First-principles data

[harmonic transition-state theory on RPBE//rev-vdW-DF2] SiC* → C* + Si* on the Al-terminated (110) surface of Al3Ti: log10 of the forward rate constant in s⁻¹ at 200 °C = 1.9, log10 of the forward rate constant in s⁻¹ at 300 °C = 3.8, log10 of the forward rate constant in s⁻¹ at 400 °C = 5.2, log10 of the reverse rate constant in s⁻¹ at 300 °C, per site at unit coverages = 8.8
[RPBE on rescaled PBEsol geometries] copper [No. 225], (13 11 -1) surface plane, non-reconstructed, misoriented from the (110) plane (remark: not checked against measurements): surface energy per unit area = 1.33 J/m^2
[PBE0-D3(BJ)//ωB97X-D3(BJ)] gas-phase dissociation Al(NEt2)3 → Al(NEt2)2 + NEt2 (remark: not checked against measurements): BDE(0 K) = 3.74 eV
[transition-state theory on ωB97M-V//r2SCAN+rVV10] surface-hydroxylated (-111)-oriented monoclinic HfO2 carrying 2.3 terminally bound and 2.3 bridged OH per nm², reaction O-H* + SiMe3(NMe2) → O-SiMe3* + HNMe2 (SiMe3(NMe2) = (dimethylamino)trimethylsilane), at a gas pressure of 10 Pa, in a 1.31 nm² simulation cell (remark: r2SCAN+rVV10 missed its lab check on sticking probabilities; the reference surface relaxed to a lower form): decadic logarithm of the reverse reaction rate constant, k in s⁻¹, at 250 °C = -0.6, log10 of the probability of reaction per gas-surface collision at 250 °C = -4.1
[a collision-limit estimate on ωB97M-V//PBE0-D3(BJ)] the gas-phase reaction BMe(OMe)2 → BMe(OMe) + OMe (remark: not checked against measurements): upper bound on log10(k∞/s⁻¹) at 200 °C = -42.5, upper bound on log10(k∞/s⁻¹) at 300 °C = -31.7, upper bound on log10(k∞/s⁻¹) at 400 °C = -24.1
[scalar-relativistic CCSD(T)] an isolated pair of neutral Ne and W atoms, lowest electronic state found, classical scattering by the repulsive part of the potential, by centre-of-mass energy (remark: not checked against measurements): momentum-transport cross section for collisions at 100 eV = 3.29 Å², momentum-transport cross section for collisions at 300 eV = 1.95 Å², momentum-transport cross section for collisions at 1000 eV = 1.03 Å², momentum-transport cross section for collisions at 3000 eV = 0.513 Å²
[DFT-HSE06] HfZrO4 [Pc], Al on Hf's site next to F on O's site, an ordered alloy, in its lowest form at each charge (remark: the supercell may bias an open shell's anisotropy; a charge isn't stable at this strain; not checked against measurements): ε(-1/-2) − E_VBM at -2% biaxial (001) strain = 5.365 eV
[r2SCAN-D4//ωB97X-D3(BJ)] gaseous GeHMeCl2, name: dichloro(methyl)germane (remark: not checked against measurements): vertical ionization potential = 10.45 eV, adiabatic ionisation energy = 10.34 eV, adiabatic electron affinity Eea = 0.91 eV, negative-ion vertical detachment energy = 2.81 eV
[ωB97X-D3(BJ)] the gas-phase protolysis Rh(CH2CHCH2)3 + CH3CH(CH3)OH → Rh(CH3CH(CH3)O)(CH2CHCH2)2 + CH3CHCH2: activation entropy ΔS‡ at 298 K and 1 bar for the singlet pathway from isolated reactants = -201.4 J/(mol K), zero-point energy of the singlet transition state relative to the separated reactants = -6.0 kJ/mol
[rev-vdW-DF2//r2SCAN+rVV10] silicon (100) surface, 2×1 dimer reconstruction, with one chlorine atom on each dimer atom, reaction Cl* + Si2H6 → SiH3* + SiH3Cl, lateral cell area: 1.18 nm² (remark: r2SCAN+rVV10 missed its lab check on barriers; a higher saddle may lie on the way; the saddle covers only part of the step): transition-state energy relative to the separated reactants = 2.03 eV
[r2SCAN-D4//ωB97X-D3(BJ)] gas-phase DEA reaction SiH2Br2 + e⁻ → SiH2Br⁻ + Br (remark: not checked against measurements): thermochemical onset at 0 K = 2.02 eV
[PBE0-D3(BJ)//ωB97X-D3(BJ)] gas-phase ligand exchange Ru(dmpd)2 + Al(CH3)3 → Ru(dmpd)(CH3) + Al(dmpd)(CH3)2, dmpd: 2,4-dimethylpentadienyl (remark: not checked against measurements): heat of reaction ΔH at 298 K = 210.7 kJ/mol
[LAK on r2SCAN geometries] boron-doped 4H-SiC (P6_3mc) containing 1.0×10²¹ cm⁻³ of substitutional B_Si (2.08% of that sublattice), ordered array of neutral impurities on hexagonal (h) sites, 4 nearest-neighbor C, pure host's r2SCAN lattice, local symmetry 3m, spin-orbit coupling neglected (remark: not checked against measurements; another form is close in energy, and other methods may prefer it): Fermi level position below the valence band maximum = 0.159 eV, εc − εF = 3.136 eV
[DFT-PBEsol] ZrO2:Sr (Pca2₁, 3.12% cation-site substitution, 1.56% of O sites vacant for charge balance), (001) film with εxx = εyy = -1% in the film plane, one Zr31SrO63 SQS supercell, all polar units switched together via the tetragonal phase (remark: the same calculation in r2SCAN+rVV10 missed its lab check; real films switch at far lower fields): intrinsic coercive field from the maximum slope of the switching path, forward = 8.1 MV/cm, Ec (intrinsic, max. path slope, backward) = 4.4 MV/cm
[r2SCAN with a full core hole] amorphous In-Ga oxide (In:Ga = 3:1), O atom (neighbours In at 2.12 Å (which has 5 O), In at 2.13 Å (5 O), In at 2.21 Å (5 O), In at 2.44 Å (6 O); 1.59 Å from the defect) at an O vacancy (charge +2; the missing O was bonded to 3 In; nearest metals In at 2.3 Å, In at 2.4 Å, In at 2.5 Å, In at 2.8 Å and Ga at 3.7 Å), 1 eV broadening, energy scale calibrated to ZnO's measured peak (remark: such values missed their lab check; a learned potential made the glass): position of the 5th of 5 absorption peaks at the O K edge = 547.0 eV
[DFT-r2SCAN] InPd2La2 [No. 127], r2SCAN-relaxed structure: average Fermi velocity = 4.43 ×10⁵ m/s
[r2SCAN+rVV10] AlN in the flat-layer P6_3/mmc-type hexagonal structure (planarity imposed), 8.33% of cation sites occupied by Gd, Al44Gd4N48 SQS supercell, one configuration, coherent with wurtzite (0001) at +2% biaxial strain: cell volume normalized per cation site = 20.09 Å^3, c/a lattice parameter ratio = 1.374, mean in-plane stress (tensile positive) = -17.4 GPa
[HSE06 on r2SCAN geometries] In2O3 with an amorphous structure, In atom (bonded to 7 O at 2.18 to 2.64 Å), melt-quench model no. 2, without defects (remark: such values missed their lab check, which had only other elements; a learned potential made the glass): ¹¹⁵In quadrupolar coupling constant C_Q = 128 MHz
[dielectric-dependent range-separated hybrid r2SCAN] monolayer puckered SnSe (free-standing) containing In_Sn (remark: such values missed their lab check): (+1/−1) level relative to the valence band maximum = 0.91 eV, (+1/−1) level's depth below the conduction band minimum = 1.28 eV, ε(+1/-1) vs. vacuum = -4.17 eV
[r2SCAN+rVV10 on rescaled rev-vdW-DF2 geometries] Si-terminated IrSi(011) slab with Ti substituted at one Si site 1.5 Å below the surface, axes chosen so that b < a < c (remark: the same calculation in rev-vdW-DF2 missed its lab check on pure metals; a whole plane shifted sideways, so it may depend on the slab's size; reference state: a whole plane shifted sideways, so it may depend on the slab's size): E_segr from a like site at 4.5 Å depth to this site (negative if exothermic) = 0.12 eV
[r2SCAN+rVV10] monolayer puckered SnS (free-standing) containing O_S (remark: the same atoms are lower as another defect; one charge is never the lowest in HSE06 (negative U); such values missed their lab check): (−1/−2) level relative to the valence band maximum = 1.99 eV, (−1/−2) level's depth below the conduction band minimum = -0.12 eV, ε(-1/-2) vs. vacuum = -2.96 eV
[LAK on r2SCAN geometries] amorphous 4:2:3 indium-gallium-zinc oxide, O atom (bonded to 3 In and 1 Zn at 2.08 to 2.25 Å), melt-quench model no. 5, without defects (remark: such values missed their lab check; a learned potential made the glass): C_Q(¹⁷O) = 1.92 MHz
[r2SCAN+rVV10] RuAl (110) surface, bare before adsorption, with 12.0 × 10¹⁴ O atoms/cm² adsorbed, lateral cell area of 1.00 nm² (remark: a rebuilt layer, which a real surface needn't reach; r2SCAN+rVV10's magnetism here may be an artefact; this coverage is unstable against its neighbours, or a lower structure was missed; this method missed its lab check on level shifts): work function = 4.89 eV, Φ(modified) − Φ(unmodified) = 0.05 eV
[CCSD(T)//ωB97X-D3(BJ)] the gas-phase dissociation AlCpH → AlH + Cp (remark: not checked against measurements): BDE(0 K) = 2.08 eV
[scalar-relativistic Hartree-Fock] an isolated pair of neutral Cl and Hg atoms, lowest electronic state found, head-on collision, by centre-of-mass energy (remark: not checked against measurements): closest-approach distance at 1000 eV = 0.616 Å, closest-approach distance at 3000 eV = 0.4311 Å
[HSE06 ΔSCF on r2SCAN geometries] amorphous 10:1:1 indium-gallium-zinc oxide, Ga atom (neighbours O at 1.89, 1.90, 1.95, 1.95 and 2.04 Å; nearest metal In at 3.26 Å), melt-quench model no. 3, without defects (remark: not checked against measurements; a learned potential made the glass): Ga 2p XPS binding energy shift vs. the mean over Ga atoms in the defect-free film = 0.02 eV
[DFT-r2SCAN] tetragonal (P42/nmc) ZrO2 with Ba on 6.25% of the cation sites and compensating vacancies on 3.12% of the O sites, clamped to the polar phase's (111) plane at +2% biaxial strain, in its own lowest orientation, one quasi-random Zr30Ba2O62 cell (remark: not checked against measurements; the tetragonal cell is distorted, and is tetragonal only on average): pseudocubic lattice parameter, shortest axis = 5.175 Å, median of the three pseudocubic lattice parameters = 5.188 Å, max(apc, bpc, cpc) = 5.273 Å
[PBEsol (partly with r2SCAN force constants) + T-matrix and Boltzmann transport] 3C-silicon carbide [No. 216], magnesium dopant on a silicon site, charge -2, defect conc. 1E20 cm-3, w/o free-carrier scattering (remark: the same calculation in r2SCAN missed its lab check on dopants that give free carriers; the defect's scattering is probably a little low; may not be converged in the phonon mesh): phonon thermal conductivity at 300 K with mean free paths limited to 20 nm by boundary scattering = 31.7 W/mK, phonon thermal conductivity at 300 K with mean free paths limited to 100 nm by boundary scattering = 77.6 W/mK, phonon thermal conductivity at 300 K with mean free paths limited to 1000 nm by boundary scattering = 163 W/mK
[DFT-r2SCAN] amorphous 4:1:1 indium-gallium-zinc oxide, O atom (bonded to 3 In and 1 Zn; 3.05 Å from the defect) at an O vacancy holding one H (charge -1; as H on metal; the missing O was bonded to 3 In and 1 Ga; nearest metals In at 1.6 Å, In at 1.7 Å, In at 2.5 Å, In at 3.3 Å and In at 3.4 Å) (remark: not checked against measurements; a learned potential made the glass; it may ionize in a larger cell; metals trap two of the electrons, and in HSE06 such forms are almost never as stable as charge +1; without the cell's charged background, about 0.2 eV higher per unit of positive charge; with the core hole its sign may differ): initial-state oxygen 1s core-electron binding energy minus its mean value in the film without defects = -0.17 eV, initial-state O 1s core-level binding energy shift relative to the same atom in the defect-free structure = -0.32 eV
[PBE0-D3(BJ)//ωB97X-D3(BJ)] the gas-phase reaction MoCl5 + SiF(OSiH3)3 → MoCl4F + SiCl(OSiH3)3, second reactant: a molecular model of a fluoride; surface modeled: silica (remark: not checked against measurements): H(TS) − H(separated reactants) at 298 K on the doublet (S = 1/2) surface = 79.2 kJ/mol
[transition-state theory on rev-vdW-DF2//r2SCAN+rVV10 (no better than guessing on published processes)] bare (001)-oriented C54 TiSi2 compared to amorphous SiO2 having 4.1 OH sites per square nanometer, initial uptake of HfCl4 after the inhibitor ethanol (100 Pa; a layer with a one-molecule gap in each cell wherever it stays), precursor pressure of 10 Pa (remark: this method missed its lab check on sticking probabilities; first steps on ideal surfaces, not a film's selectivity; one patch of a glass that a learned potential made; the limits are for a further step that takes 1 s or no time; the slab has a lower form; this approach missed its lab check on selectivity; uptake on TiSi2(001) is rough): lower bound on log₁₀(r_TiSi2(001)/r_SiO2) at 150 °C = -7.4, lower bound on log₁₀(r_TiSi2(001)/r_SiO2) at 250 °C = -9.0, lower bound on log₁₀(r_TiSi2(001)/r_SiO2) at 350 °C = -9.7, upper limit of the common logarithm of the ratio of the uptake rate on the (001) surface of TiSi2 to that on SiO2 at 150 °C = 0.1, upper limit of the common logarithm of the ratio of the uptake rate on the (001) surface of TiSi2 to that on SiO2 at 250 °C = 0.4, upper limit of the common logarithm of the ratio of the uptake rate on the (001) surface of TiSi2 to that on SiO2 at 350 °C = 1.0
[ωB97M-V//PBE0-D3(BJ)] gas-phase reaction [AlH2(OEt)]2 → 2 AlH2(OEt) (remark: not checked against measurements): ΔH_diss(298 K) = 247.3 kJ/mol, ΔG (298 K, 1 bar) = 188 kJ/mol, ΔG (500 K, 1 bar) = 146 kJ/mol, ΔG (700 K, 1 bar) = 105 kJ/mol